First-principles data

monoclinic ZrO2 [P21/c], Cl on O's site next to a vacancy of O, charge +3, on the O site with 3 Zr at 2.05 to 2.16 Å, atom: O with 4 Zr at 2.03 to 2.33 Å, 3.0 Å from the defect by PBEsol ΔSCF on r2SCAN geometries (remark: such values missed their lab check) => O 1s core-level shift relative to the same site in the perfect crystal 0.91 eV, ΔEB(O 1s) relative to the perfect-crystal O site average 1.13 eV
one Sb atom on free-standing graphene with a six-atom hole (one ring) whose 6 rim atoms are replaced by O by HSE06+rVV10 on r2SCAN+rVV10 geometries (remark: not checked against measurements; assumes that the spin changes freely) => through-plane migration barrier across the sheet from the landing site 1.54 eV
gas-phase dissociative ionization e⁻ + TaCl4(NHMe) → TaCl4 + NHMe⁺ (rearranged) + 2 e⁻ by r2SCAN-D4//ωB97X-D3(BJ) (remark: not checked against measurements) => thermodynamic energy threshold E_thr at 0 K 9.56 eV
Mo(110) (clean surface), reaction [O]* + MoO2Cl2 → Cl* + [O]MoO2Cl* at a full inhibitor layer of pivalic acid (bound by tBuCOOH → C5H9O* + O* + ½ H2; 2.6 per nm²), 1.54 nm² surface unit cell, gas-phase pressure of 10 Pa by transition-state theory on optB88-vdW//r2SCAN+rVV10 (remark: not checked against measurements; from a constrained structure, not a true saddle; the top may be a constrained point on the way into the layer; with estimated vibrations) => log k (base 10, k in s⁻¹) for the surface reaction from the adsorbed state at 400 °C 9.9
glassy La₂Si₂O₇, reaction Si-O + H2O → Si-OH + H-O of one molecule with one Si-O bond, minimum over the sampled bonds of this type by r2SCAN on r2SCAN+rVV10 geometries (remark: barely checked against measurements; a learned potential made the glass; probably about 0.2 eV too low, to judge by coupled cluster on molecules; the search is unsure in glasses with a metal; the attacked bond doesn't fully break) => reaction barrier measured from the free molecule and the empty glass 0.30 eV
wurtzite ZnO [P6₃mc], Ge_Zn, defects of charge +2, no scattering by free electrons or holes, mean over crystal directions by r2SCAN + T-matrix and Boltzmann transport (remark: this method missed its lab check on dopants that give free carriers; the defect's scattering is probably a little low) => lattice contribution to the thermal conductivity at 300 K with 1 × 10¹⁷ defects per cm³ 48.1 W/m-K, κph (T = 300 K, n_def = 1 × 10¹⁸ cm⁻³) 47.9 W/m-K, κph (T = 300 K, n_def = 1 × 10¹⁹ cm⁻³) 46.5 W/m-K, lattice thermal conductivity (LTC) with 1 × 10^20 defects/cm^3 at T = 300 K 37.2 W/m-K, lattice thermal conductivity at 300 K for a defect concentration of 1 × 10²¹ cm⁻³ 17.9 W/m-K
the gas-phase reaction BCl2Br → BClBr + Cl by a collision-limit estimate on CCSD(T)//PBE0-D3(BJ) (remark: not checked against measurements) => upper-limit estimate of log10(k∞ / s⁻¹) at T = 200 °C -36.2, upper-limit estimate of log10(k∞ / s⁻¹) at T = 300 °C -26.9, upper-limit estimate of log10(k∞ / s⁻¹) at T = 400 °C -20.4
a-Ga-Zn-O (cation ratio Ga:Zn = 1:2), O atom (bonded to 3 Zn; 3.43 Å from the defect) at an O vacancy (charge +2; the missing O was bonded to 1 Ga and 2 Zn; nearest metals Zn at 2.1 Å, Ga at 2.5 Å, Zn at 2.5 Å, Ga at 2.6 Å and Ga at 3.7 Å) by r2SCAN (remark: not checked against measurements; a learned potential made the glass; without the cell's charged background, about 0.2 eV higher per unit of positive charge; with the core hole its sign may differ) => initial-state O 1s binding energy relative to the average for oxygen in the defect-free film -0.93 eV, defect-induced initial-state shift in the O 1s binding energy of the same atom -0.03 eV
the gas-phase ion-pair formation e⁻ + WS → W⁺ + S⁻ + e⁻ by PBE0-D3(BJ)//ωB97X-D3(BJ) (remark: not checked against measurements; a ground state's spin is unsure) => thermodynamic energy threshold E_thr at 0 K 10.47 eV
bilayer of a-La₂O₃ on top of a-SiO₂, Si atom (bonded to 4 O at 1.60 to 1.62 Å; 6.3 Å into the amorphous SiO2 from the interface) in a stack by HSE06 ΔSCF (remark: atoms' shifts narrowly missed their lab check; one small model of the interface; the frozen core made Si's shifts 12% too large in test molecules) => ΔEB(Si 2p) referenced to the average line position inside the a-SiO₂ layer 0.03 eV
isolated neutral Mg–Kr diatomic system, lowest-energy state found, with respect to the isolated atoms by scalar-relativistic r2SCAN (remark: not checked against measurements) => interaction energy at a separation of 3 Å 0.281 eV, interaction energy at a separation of 3.25 Å 0.154 eV, interaction energy at a separation of 3.5 Å 0.078 eV, interaction energy at a separation of 3.75 Å 0.036 eV
In-Sb bond breaking by OH⁻(aq) in InSb modeled as an InCl₂(H₂O)-SbH₂ cluster, explicit solvation by 3 extra waters, 1 molar etchant, hydrolytic mechanism by ωB97M-V/SMD//B3LYP-D4 (remark: this method missed its lab check; the metal has fewer neighbors than in many solids, so may react far more easily than its film; the metal may hold too few waters; ωB97M-V's barriers on metals are below measured ones) => Gibbs free energy barrier at 25 °C (largest rise from the reactants or any preceding minimum) 121.6 kJ/mol, lg(k/s⁻¹) per bond from Eyring theory at 25 °C and c(etchant) = 1 mol/L -8.5
gas-phase dissociative electron attachment e⁻ + SiCl3(NEtMe) → SiCl3 + NEtMe⁻ by r2SCAN-D4//ωB97X-D3(BJ) (remark: not checked against measurements) => thermodynamic energy threshold E_thr at 0 K 3.25 eV
N occupying the oxygen site in underdense a-InGaZnO₄ (ρ = 5.53 g cm⁻³), Fermi level at Ec, reference states 1/2 N₂ and 1/2 O₂, first shell of the O site before defect formation: Zn 1.82 Å, Ga 1.90 Å, In 2.21 Å, In 2.49 Å by r2SCAN (remark: a learned potential made the glass; not checked against measurements, and a related check on crystals missed; one site in one model) => ΔEf (charge -1) 3.72 eV
the reaction SiHI2* → SiI2* + H* on Si-terminated TaSi2(10-12) by harmonic transition-state theory on RPBE//rev-vdW-DF2 => log10 of the rate constant of the forward reaction in s⁻¹ at 200 °C 11.3, log10 of the rate constant of the forward reaction in s⁻¹ at 300 °C 11.6, log10 of the rate constant of the forward reaction in s⁻¹ at 400 °C 11.8, log10 kb (s⁻¹ per site, unit coverages) at 300 °C 10.4
corundum (Al₂O₃), Zn_Al, charge +1, spin 1, about C3 symmetry, nucleus: O with 3 Al at 1.85 to 1.96 Å and 1 Zn at 1.93 Å, 2.71 Å from the atom with the most spin, mean of 3 alike by r2SCAN on HSE06 geometries => electric quadrupole interaction constant eQV_zz/h of O-17 -4.21 MHz, atomic spin population (Voronoi partitioning) 0.159 electrons
PF₃ adsorbed on the mixed aluminum/nickel-terminated (110) face of NiAl already covered with 4.9 Al(CH₃) species per square nanometer, supercell area of 1.64 nm² by rev-vdW-DF2 (remark: this method missed its lab check on clean surfaces) => adsorbate binding energy (negative = attractive) -1.10 eV
cubic NiSi₂ [Fm-3m], Clᵢ by r2SCAN (remark: the real crystal may never be dilute in its defects; a host atom left its site as it relaxed; may depend on the cell's size) => relaxation volume in a 192-site supercell 28.4 Å3, minimum interatomic distance between the defect atom and Ni 2.07 angstrom, net atomic charge of the Cl defect atom from Bader analysis -1.02 e
cubic C [Fd-3m], Znᵢ, uncharged by PBEsol (partly with r2SCAN force constants) + T-matrix and Boltzmann transport (remark: the same calculation in r2SCAN missed its lab check; from a small supercell, whose images affect the defect strongly) => lattice contribution to the thermal conductivity at 300 K with 1 × 10¹⁷ defects per cm³ 2280 W/m-K, κph (T = 300 K, n_def = 1 × 10¹⁸ cm⁻³) 2070 W/m-K, κph (T = 300 K, n_def = 1 × 10¹⁹ cm⁻³) 1300 W/m-K, lattice thermal conductivity (LTC) with 1 × 10^20 defects/cm^3 at T = 300 K 430 W/m-K
BCl3 adsorbed on a free monolayer of WSe2, coverage 0.66 per nm², intact by RPBE-D3//r2SCAN+rVV10 (remark: not checked against measurements) => electronic adsorption energy ΔE_ads, exothermic negative -0.41 eV
the gas-phase reaction Mo(OiPr)6 + NH3 → Mo(NH2)(OiPr)5 + iPrOH by transition-state theory on ωB97M(2)//PBE0-D3(BJ) (remark: not checked against measurements; the barrier from the reactants' complex may be much higher) => log10 of the rate per molecule in s⁻¹ at a co-reactant partial pressure of 100 Pa and 200 °C -9.9, log10 of the rate per molecule in s⁻¹ at a co-reactant partial pressure of 100 Pa and 300 °C -8.0, log10 of the rate per molecule in s⁻¹ at a co-reactant partial pressure of 100 Pa and 400 °C -6.6
calcium- and silicon-codoped wurtzite AlN, with 16.7% and 16.7% of cation sites occupied, respectively, (0001) growth plane, +1% biaxial strain, disorder represented by a single quasi-random Al₃₂Ca₈Si₈N₄₈ supercell by LDA (remark: the same calculation in r2SCAN+rVV10 missed its lab check) => squared thickness-mode coupling factor k_t² 7.9 %
Sb-substituted Ge (Fd-3m, dopant site fraction 3.12%, dopant density 1.4×10²¹ cm⁻³), periodic charge-neutral doping, pristine r2SCAN lattice constants, SOC not included, using the L-valley conduction band edge by LAK on r2SCAN geometries (remark: not checked against measurements) => band velocity at EF normalised to the undoped value after correction for band folding by the dopant array 1, unfolded spectral weight at the Fermi wave vector kF 97 %, proportion of the band's wavefunction weight on Sb sites at E = EF 7.4 %, projected weight of the undoped band on the atom to be replaced, at the Fermi surface 3.1 %
unsupported 4-cation-layer (100) slab cleaved from ferroelectric o-HfO₂ (Pca21), c as the polar axis, lateral cell dimensions optimized, areas of the unrelaxed slab, no adsorbates by r2SCAN on r2SCAN+rVV10 geometries (remark: not checked against measurements; the film left that phase as it relaxed, and what it became depends on the search) => surface excess energy per unit area relative to the parent crystal, averaged over both sides 1.153 J m-2, excess energy over the monoclinic bulk crystal (space group P21/c) 516.0 meV per cation, size of the vacuum-level shift from one face to the other 0.00 eV